First-principles data

Task: estimate the r2SCAN+rVV10 result for the reaction [C6H6N]H* + Ru(EtCp)2 → [C6H6N]Ru(EtCp)* + EtCpH (Ru(EtCp)2 = bis(ethylcyclopentadienyl)ruthenium) at a full inhibitor layer of aniline (bound by aniline → C6H6N* + ½ H2; 4.0 per nm²), less one molecule per cell, on Ru(0001) surface covered by a quarter monolayer of oxygen on hcp sites in a (2×2) pattern (1.76 nm² of surface per supercell).
Answer: q_Bader of the reacting H atom at the transition state 0.31 e, q_Bader of the reacting N atom at the transition state -1.12 e, q_Bader of the reacting Ru atom at the transition state 0.78 e and q_Bader of the reacting C atom at the transition state -0.17 e